Simulation summary

1. Rb2PtI6 (rubidium hexaiodoplatinate) [Fm-3m]: r2SCAN+rVV10 energy offset between the first and second valence bands 0.00 eV
2. K3TlSc2O6 [C2/m]: DFT (r2SCAN) energy offset between the first and second valence bands 0.00 eV